{"formula": "NaTiO(PO4)", "sg": "Pna21", "xc": "r2SCAN shifted to the HSE06 gap", "refractive index na at 589 nm": 1.78, "RI at 589 nm (along b)": 1.78, "refractive index along the c axis at 589 nm": 1.85}